Simulation summary

HSE06 on r²SCAN geometries gives a Zn atom (neighbours O at 1.88, 1.91, 1.98 and 2.06 Å; nearest metal In at 2.92 Å; 2.21 Å from the defect) at interstitial H (charge +1; as a hydroxyl; nearest metals Zn at 2.2 Å, In at 2.5 Å, In at 2.6 Å, Ga at 2.6 Å and In at 2.7 Å) in InGaZnO₄ (amorphous) (remark: such values missed their lab check; a learned potential made the glass) a ⁶⁷Zn NQCC (C_Q) of -27.5 MHz and an electric field gradient asymmetry parameter of 0.61.